The reaction Ge-H* + SiH3(NiPr2) → Ge-NiPr2* + SiH4 (ligand's swap with surface hydrogen) on Ge(100)-(2×1), with one H on each dimer atom (1.28 nm² cell) was studied in r²SCAN+rVV10, where its Ge-N distance at the transition state (a bond that the reaction forms) equals 2.09 Å, its Si-H distance at the transition state (a bond that the reaction forms) equals 1.63 Å, its Ge-H distance at the transition state (a bond that the reaction breaks) equals 2.23 Å, its Si-N distance at the transition state (a bond that the reaction breaks) equals 1.96 Å and its lower bound on the transition state's imaginary frequency equals 146 cm-1.